Computed values

Ba2C (barium carbide) (R-3m, No. 166) by r²SCAN+D3(BJ) -> enthalpy of formation 0.44 eV/atom
Ag5F3I2 (Immm, No. 71), under 3 GPa by PBE+D3(BJ) -> cell length a 3.949 Å, b-axis lattice constant 5.309 Å, cell length c 17.53 Å, theoretical density 7.682 g cm⁻³, average nearest-neighbour interatomic distance 2.488 Å, shortest F nearest-neighbour distance 2.338 Å